| crystal | symmetry | system | functional | average bond length from Y to its 4 closest atoms [angstrom] | average bond length from Bi to its 4 closest atoms [angstrom] |
|---|---|---|---|---|---|
| BiYO2Cl2 | No. 11 | 2 + 2 superlattice | LDA | 2.251 | 2.250 |